Calculated properties

Within r2SCAN+rVV10, the band of the antisymmetric Ge-Si stretch of SiH bonded to two Ge and Si (mixed with the motion of the slab's own bonds; one mode per cell) at the reacting site after the step SiH2* → SiH* + H* (bridging neighbouring atoms of two dimers in one row (Ge and Ge)) on otherwise clean Si(001)-2×1 (2.4 nm² cell) (remark: the product may have lower forms) is found to have a harmonic vibrational frequency of 350 cm⁻¹ and a harmonic wavenumber with deuterium substituted for hydrogen of 339 cm⁻¹. The band of the C-C stretch of CH3 bonded to C (mixed with the rock of CH3 bonded to C; the higher in wavenumber of 2 such; 2 modes per cell) at the reacting site after the step O-SiMe3* + [AlMe2(OiPr)]2 → O-Al2Me3(OiPr)2* + SiMe4 (earlier: SiMe3(NMe2) binds at O-H and loses NMe2 as HNMe2) on (101)-oriented alpha-cristobalite SiO2 with 4.9 Q3 Si-OH surface sites per nm² (cell area 1.6 nm²) was studied in rev-vdW-DF2 (remark: such values missed their lab check in r2SCAN+rVV10; the product may have lower forms), where its ω_harm (intensity-weighted mean) equals 1131 cm⁻¹. Within RPBE at r2SCAN's lattice, a N–N defect pair (N(O)–N(O)) in rutile germanium oxide (space group P42/mnm) (charge -1, C1 symmetry, local vibrational mode: the highest of 2) (remark: its lab check passed, but had no case like this) is found to have a harmonic frequency of 929 cm⁻¹. Within PBEsol, the band of the antisymmetric deformation of CH3 bonded to Mo and Si (the higher in wavenumber of 2 such; 2 modes per cell) at the reacting site before the step Cl* + SiMe3* → SiMe3Cl (earlier: SiMe3Cl dissociates at its bond to Cl) on bare Mo(110) (1.1 nm² cell) (remark: such values missed their lab check in r2SCAN+rVV10) is found to have an ω_harm (intensity-weighted mean) of 1403 cm⁻¹. Within HSE06 at r2SCAN's lattice, a N–Si defect pair (N(i)–Si(C)) in 4H-silicon carbide (4H polytype, charge +1, C1 symmetry, local vibrational mode: the 2nd highest of 5, in a phonon gap) (remark: its lab check passed, but had no case like this) is found to have a harmonic frequency of 714 cm⁻¹. Within rev-vdW-DF2, the band of the rock of CH2 bonded to C and Zn (one mode per cell) at the reacting site after the step ZnEt2 → ZnEt* + Et* on bare Ru(0001) (1.0 nm² cell) (remark: such values missed their lab check in r2SCAN+rVV10; the product may have lower forms) is found to have a harmonic vibrational frequency of 596 cm⁻¹. The band of the twist of NH2 bonded to Hf and Si (mixed with the rock of NH2 bonded to Hf and Si; one mode per cell) at the reacting site before the step N-Hf(NH2)(NEtMe)2* + NH3 → N-Hf(NH2)2(NEtMe)* + HNEtMe (earlier: Hf(NEtMe)4 binds at N-H and loses NEtMe as HNEtMe, then NH3 replaces the grafted group's NEtMe with NH2, releasing HNEtMe) on NH2/NH-terminated β-Si3N4(0001) (6.0 NH2 nm⁻², 6.0 NH nm⁻²) (cell area 1.5 nm²) was studied in rev-vdW-DF2 (remark: such values missed their lab check in r2SCAN+rVV10), where its harmonic vibrational frequency equals 896 cm⁻¹. C on O's site next to C on O's site in alpha-Al2O3 (space group R-3c) (charge +1, C1 symmetry, local vibrational mode: the only one, mainly a stretch of C-C) was studied in RPBE at r2SCAN's lattice (remark: its lab check passed, but had no case like this), where its harmonic frequency equals 1498 cm⁻¹. Within r2SCAN+rVV10, the band of the bend of OH bonded to two Hf (the 3rd highest in wavenumber of 3 such; 3 modes per cell) at the reacting site before the step O-H* + MoO2Cl2 → O-MoO2Cl* + HCl on hydroxylated (001) surface of monoclinic HfO2 with 7.6 bridging OH groups per nm² (cell area 1.1 nm²) (remark: such values missed their lab check in r2SCAN+rVV10; less sure, as it couples to atoms that were held) is found to have an ω_harm (intensity-weighted mean) of 633 cm⁻¹. Within r²SCAN, a vacancy–N defect pair (V(Y)–N(O)) in cubic yttrium(III) oxide (space group Ia-3) (charge +1, C1 symmetry, further mode above the host's phonon bands: the 2nd highest of 2 calculated, largest on an O with 3 Y as neighbours) (remark: the defect has a further local mode, which wasn't calculated) is found to have a harmonic frequency of 648 cm⁻¹. The band of the Ge-O stretch of OH bonded to Ge (4 modes per cell) at the reacting site before the step O-H* + HfCl4 → O-HfCl3* + HCl on Ge(100)-(2×1):H,OH (one of each per dimer, OH at the same end of every dimer in a row) (cell area 1.3 nm²) was studied in rev-vdW-DF2, where its ω_harm (intensity-weighted mean) equals 621 cm⁻¹. The band of the bend of OH bonded to Ga and In (the higher in wavenumber of 2 such; one mode per cell) at the reacting site before the step O-H* + Si2Cl6 → O-Si(SiCl3)Cl2* + HCl (SiCl3 = trichlorosilyl) on amorphous InGaZnO4 surface with 6.9 OH groups per nm² (cell area 1.2 nm²) was studied in r2SCAN+rVV10 (remark: such values missed their lab check in r2SCAN+rVV10; one small patch, and a learned potential made the glass), where its harmonic vibrational frequency equals 947 cm⁻¹ and its harmonic wavenumber with deuterium substituted for hydrogen equals 714 cm⁻¹.